Calculated properties

monoclinic Ag8 Cu8 Ge8 Hg7 Ni1 S32 in No. 5 was studied in r2SCAN, where its mean atomic volume equals 21.1 Å³/atom.